With DFT (PBEsol), we obtain for In$_{Ti}$ in rock-salt NTi (remark: not checked against measurements) a principal value of the isotropic elastic dipole tensor, P (positive = expansive) of 12.9 eV.
With transition-state theory on optB88-vdW//r2SCAN+rVV10, we obtain for (cyclopentadienyl)tris(dimethylamido)hafnium adsorbed on a full inhibitor layer of N,N-dimethylaniline (bound by PhNMe2 → C8H10N* + ½ H2; 1.9 per nm²) on pristine Ru(0001) (1.57 nm² cell, gas at 10 Pa) (remark: not checked against measurements; with estimated vibrations) a lg θ$_{eq}$ for molecular adsorption at 250 °C, with no reactions considered of -7.0.
Calculations on the surface reaction CH$_3$NH(ad) → CH$_3$(ad) + NH(ad) on Si-terminated TiSi$_2$(021) (C49 phase, axis order a < c < b) with harmonic transition-state theory on rev-vdW-DF2 (remark: this method missed its lab check on barriers) yield a log10 k$_{fwd}$ (s⁻¹) at 200 °C of -9.0, a log10 k$_{fwd}$ (s⁻¹) at 300 °C of -5.0, a log10 k$_{fwd}$ (s⁻¹) at 400 °C of -2.2 and a 300 °C reverse rate constant per site at unit coverages, log10(k/s⁻¹) of -11.6.
Calculations on P$_{Al}$ in sapphire (Al$_2$O$_3$) with DD-RSH-CAM (remark: the host's gap may be too wide) yield a (2+/0) charge transition level above the VBM of 6.04 eV, a (2+/0) charge transition level below the CBM of 3.94 eV, a (0/2-) charge transition level above the VBM of 7.42 eV and a (0/2-) charge transition level below the CBM of 2.56 eV.
With transition-state theory on r2SCAN+rVV10, we obtain for the reaction O-H* + ZrCl4 → O-ZrCl3* + HCl on amorphous HfO$_2$ with 6.7×10¹⁴ OH/cm² (1.19 nm² cell, gas at 10 Pa) (remark: this method missed its lab check on sticking probabilities; includes a surface proton's move; one patch of a glass that a learned potential made; with estimated vibrations) an activation energy of the reaction from the adsorbed state, from the local Arrhenius slope at 250 °C of 0.95 eV, a log₁₀ of the Arrhenius prefactor for the surface reaction starting from the adsorbed state, in s⁻¹, at 250 °C of 12.9, a log10 of the forward rate constant from the adsorbed state (s⁻¹) at 250 °C of 3.7 and a log10(k_−1/s⁻¹) for the reverse step at 250 °C of 11.3.
With r2SCAN+rVV10//rev-vdW-DF2, we obtain for Al(CH$_3$)Cl* → Al(CH$_3$)* + Cl* on Rh(211) (remark: the same calculation in rev-vdW-DF2 missed its lab check; the slab's lower magnetic state isn't used) an activation energy from the adsorbed reactant of 0.17 eV.
Calculations on a melt-quenched Ta$_2$N film of about 10 Å thickness between two fcc Ir(111) crystals (the lowest in energy of 3 small samples, listed from the bottom up, close-packed rows parallel, the two leads twinned) with PBEsol + Landauer transport (remark: the same calculation in r2SCAN missed its lab check on sharp joins of pure metals; a learned potential made the glass) yield an AR of 3.22 fΩ m², a mean reflection coefficient for electrons of 86.1 % and a Landauer conductance per unit area of 0.2676 ×10¹⁵ S/m².
With HSE06 on r2SCAN geometries, we obtain for an O atom (bonded to 2 In and 1 Ga at 1.83 to 2.12 Å) in amorphous In-Ga mixed oxide with a molar In-to-Ga ratio of 1:1 (defect-free, quenched sample 1) (remark: such values missed their lab check; a learned potential made the glass) a ¹⁷O C_Q of 6.27 MHz.
With transition-state theory on r2SCAN+rVV10, we obtain for tetrakis(dimethylamido)hafnium adsorbed on a full inhibitor layer of bis(dimethylamino)dimethylsilane (bound by SiMe2(NMe2)2 + 2 H* → SiC4H13N* + C2H7N; 2.0 per nm²) on amorphous WO$_3$ slab with a surface OH density of 4.1 per nm², modeling the native oxide on tungsten (1.46 nm² cell) (remark: not checked against measurements; one patch of a glass that a learned potential made; other bonds change too; with estimated vibrations) an Arrhenius parameter E$_a$ of molecular desorption at 250 °C of 0.63 eV, a log10(A$_{des}$ / s⁻¹) for molecular desorption at 250 °C of 19.1, a log10 of the rate constant for non-dissociative desorption in s⁻¹ at 150 °C of 11.6 and a log10 of the rate constant for non-dissociative desorption in s⁻¹ at 250 °C of 13.0.
Calculations on the surface step cyclo[CH$_2$CH$_2$CH$_2$CH$_2$CH$_2$]* → cyclo[CH$_2$CH$_2$CH$_2$CH$_2$CH]* + H* on the Ni-terminated δ-Ni$_2$Si(100) surface, axes b < a < c with optB88-vdW//rev-vdW-DF2 (remark: the same calculation in rev-vdW-DF2 missed its lab check) yield an activation energy from the adsorbed reactant of 0.96 eV and an E$_{TS}$ − E(gas-phase reactant) of 0.20 eV.
With ωB97M-V/C-PCM//B3LYP-D4, we obtain for the aqueous cleavage of the Ge-O bond of Ge(OH)3-OSiH3 (a cluster model of SiGe's oxide) by NH2OH (by its O) (3 further explicit waters, etchant at 1 mol/L, associative path) (remark: this method missed its lab check; the change with temperature is unreliable) a log10 of the Eyring rate constant per bond (s⁻¹) at 80 °C and 1 M etchant of 1.3.
With ωB97M-V/C-PCM//B3LYP-D4, we obtain for peracetic acid (PAA) oxidation of the Si–Si bond of the Si model cluster Si(OH)F$_2$–SiH$_3$ in aqueous solution (3 further explicit waters, etchant at 1 mol/L, multistep oxidation) (remark: this method missed its lab check) a free energy of the pre-reaction complex with respect to the isolated reactants at 25 °C of 17.4 kJ mol⁻¹, a relative Gibbs energy of TS1 (Si-O bond forming and H transfer, 25 °C, separated reactants taken as zero) of 57.1 kJ mol⁻¹, a free energy ΔG of the reaction intermediate referenced to infinitely separated reactants (adduct, 25 °C) of 49.2 kJ mol⁻¹, a G(TS2) − G(separated reactants) at 25 °C (TS2: Si–O formation, Si–Si and O–O cleavage) of 68.0 kJ mol⁻¹ and a free energy of the product complex with respect to the isolated reactants at 25 °C of -523.9 kJ mol⁻¹.